A (211) slab of sphalerite-type CdTe was studied in r²SCAN, where its surface energy equals 0.39 J/m2.

A (10-11) slab of MnCoSb2 (space group P-3m1) was studied in r²SCAN, where its surface energy equals 1.02 J/m2.

Within r²SCAN, a (20-21) slab of Hf3Nb4N8 (space group P63/mmc) is found to have a surface energy of 2.53 J/m2.

Within r2SCAN+rVV10, the (11-23) surface of KXe34F (space group P-6m2) is found to have a surface energy of 0.07 J/m2.